Within DFT-LDA, Ni5 Sc1 (P6/mmm, No. 191) is found to have a net moment of 0.00 μB per atom. PrBi2O4I (P4/mmm) (at 16 GPa) was studied in r2SCAN meta-GGA, where its net moment equals 0.24 μB per atom. Within DFT (PBE), Ca1 Mn1 O2 (C2/m, No. 12) (under biaxial strain of -2.4% in the (001) plane, other dimensions fixed) is found to have a net moment of 0.00 μB per atom. Cl6 Cs2 Re1 (Fm-3m, No. 225) was studied in DFT (PBEsol), where its net moment equals 0.33 μB per atom. C2 Si2 Sn1 Ti1 (Imm2, No. 44) was studied in DFT (PBEsol), where its net moment equals 0.17 μB per atom. Within DFT-LDA, Sb1 Te1 V2 (P-6m2, No. 187) (same cell size and shape as Cr2SbTe) is found to have a net moment of 0.76 μB per atom. V2Sn3S8Se2 (P3m1) was studied in DFT (PBEsol), where its net moment equals 0.14 μB per atom. Within DFT-LDA, Co2 Ni1 Ti1 (P4/mmm, No. 123) ((100)-plane biaxial strain: +1.6%) is found to have a net moment of 0.37 μB per atom. Within DFT (PBEsol), Sn1 Ti1 Zn1 (P6_3/mmc, No. 194) is found to have a net moment of 0.27 μB per atom. Within PBE+U, Fe1 Na1 O4 Ti1 (Pnma, No. 62) is found to have a net moment of 0.00 μB per atom. Within DFT (PBEsol), Au1 Fe1 O1 Te1 (Cmme, No. 67) is found to have a net moment of 0.00 μB per atom. Within r2SCAN meta-GGA, F2 Mn1 O2 Sb1 (C2/c, No. 15) is found to have a net moment of 0.67 μB per atom. Within PBE+U, RbNa2FeO3 (Pnma) is found to have a net moment of 0.00 μB per atom. Within PW91, Co3 Fe1 (Pm-3m, No. 221) (same cell size and shape as Pt3Fe) is found to have a net moment of 2.06 μB per atom. Mo1 S6 Sn2 (C2/m, No. 12) ((001)-plane biaxial strain: -1.2%) was studied in rev-vdW-DF2, where its net moment equals 0.08 μB per atom. SnV4O12 (C2) was studied in r2SCAN meta-GGA, where its net moment equals 0.00 μB per atom. Within r2SCAN meta-GGA, Ni1 Pt1 (R-3m, No. 166) is found to have a net moment of 0.54 μB per atom. As measured, Ni1 Pt1 (disordered, Fm-3m) has a saturation moment per atom of 0.25 μB (disordered, vibrating sample magnetometer). Within DFT (PBE), FeCo9 (Amm2) (-2% uniaxial strain along [010]) is found to have a net moment of 1.70 μB per atom. Within DFT (PBE), ScCuMn2S4 (P4/mmm) (at 2 GPa) is found to have a net moment of 0.31 μB per atom. Within r2SCAN meta-GGA, Fe3 Ni1 Pt2 (P4/mmm, No. 123) (remark: not the ground state) is found to have a net moment of 1.81 μB per atom. Ca1 Mn2 Se3 (P-3m1, No. 164) was studied in DFT (PBE) (remark: not the ground state), where its net moment equals 1.64 μB per atom. Ba2FeTaO6 (P4/mmm) was studied in DFT (PBEsol), where its net moment equals 0.42 μB per atom. Co1 Cu1 Ni2 (P2/m, No. 10) ((010)-plane biaxial strain: -3.6%) was studied in LAK, where its net moment equals 0.81 μB per atom. HfZr2CrN4 (P4mm) was studied in LAK (remark: not the ground state), where its net moment equals 0.39 μB per atom. As2 Sc1 V1 (R-3m, No. 166) ((0001)-plane biaxial strain: -0.8%) was studied in DFT (PBEsol), where its net moment equals 0.38 μB per atom. Within DFT-LDA, beta-MnO2 (P4_2/mnm, No. 136) (remark: not the ground state) is found to have a net moment of 1.00 μB per atom. Mn2CoNi (Pmmm) (at 8 GPa) was studied in DFT (PBE), where its net moment equals 0.00 μB per atom. V2Cu5O6 (P1) was studied in PBE+U, where its net moment equals 0.23 μB per atom. Within DFT (PBE), ZnFe2HfO6 (R3) (+2.25% shear strain between [0001] and [11-20]) is found to have a net moment of 0.00 μB per atom. Cr1 Mn1 Si2 (Pmn2_1, No. 31) was studied in r2SCAN meta-GGA, where its net moment equals 0.76 μB per atom. Cu1 Ni3 (Pmmm, No. 47) was studied in DFT (PBEsol), where its net moment equals 0.38 μB per atom. F6 K1 Mg1 Ni1 (Imma, No. 74) was studied in r2SCAN meta-GGA, where its net moment equals 0.00 μB per atom.